Simulation summary

Compound  Symmetry  System  Functional  Remark  Formation energy [eV per atom]
cesium potassium barium antimonide (CsKBa2Sb2)  P-3m1, #164  1/1 SL  DFT-LDA  doubtful: it includes the strain energy of another functional's geometry  -0.8
Hf2Ta2InGa  P2/c  2 + 2 superlattice  BEEF-vdW  doubtful: it includes the strain energy of another functional's geometry  0.0